Simulation summary

According to r²SCAN, SiGe (F-43m) with P on 3.7% of the Ge sites (8.7×10²⁰ cm⁻³) (ordered alloy, periodic array of neutral dopants, at the undoped r2SCAN lattice, site symmetry -43m) (remark: not checked against measurements) has an average first-shell distance around phosphorus of 2.365 Å, an off-site displacement of the phosphorus atom of 0.00 Å and an average nearest-neighbor distance of the replaced atom in the undoped crystal of 2.402 Å.
According to r²SCAN, 4H-SiC (P63mc) doped with phosphorus to 1.3×10²¹ cm⁻³ (2.78% of the carbon sites) (periodic array of neutral dopants, site beside 4 Si (hexagonal), at the undoped r2SCAN lattice, site symmetry 3m) (remark: not checked against measurements; another form is close in energy, and other methods may prefer it) has an average first-shell distance around phosphorus of 2.137 Å, a minimum nearest-neighbor bond length d_min of P of 2.132 Å, a longest P nearest-neighbor bond length of 2.151 Å, an off-site displacement of the phosphorus atom of 0.00 Å, an average nearest-neighbor distance of the replaced atom in the undoped crystal of 1.886 Å and a mean linear strain ε_lin if the fixed-cell constraint were released of 0.561 %.
According to r²SCAN, F-43m SiGe containing 7.3×10²⁰ cm⁻³ of P_Ge defects (3.12% of Ge sites) (ordered alloy at its undoped r2SCAN lattice constants, regularly spaced neutral dopants with local -43m symmetry) (remark: not checked against measurements) has an average first-shell distance around phosphorus of 2.357 Å, an off-site displacement of the phosphorus atom of 0.00 Å and an average nearest-neighbor distance of the replaced atom in the undoped crystal of 2.402 Å.